Computed values

formula	symmetry	method	result
Ba2CaO2Cl2	I4/mmm	r2SCAN shifted to the HSE06 gap	ordinary refractive index at 589 nm 1.84; refractive index nc at 589 nm 1.86
orthorhombic La2Ti2O7	Cmc21	r2SCAN shifted to the HSE06 gap	refractive index na at 589 nm 2.24; refractive index along the b axis at 589 nm 2.21; refractive index nc at 589 nm 2.24
TlPrP2Se6	P21/c	r2SCAN+rVV10 shifted to the HSE06 gap	refractive index along the b axis at 589 nm 2.95; refractive index at 589 nm for light polarized at 5° to a 2.97; 589 nm index of refraction with vibration direction nearly normal to (001) 3.14
(NH4)4(CO3)(HCO3)2·H2O	Fmm2	r2SCAN+rVV10 shifted to the HSE06 gap	refractive index na at 589 nm 1.45; refractive index along the b axis at 589 nm 1.57; refractive index nc at 589 nm 1.58